First-principles data

1. an O vacancy with added 2 H near the interface of amorphous Al2O3 on amorphous SiO2, 2.1 Å into the amorphous Al2O3 from interface 1: HSE06 (remark: one site in one model; not checked against measurements) BE (positive if bound) vs. 2 separate interstitial H 2.1 Å into a-Al2O3, E_F set at the a-Al2O3 CBM -0.78 eV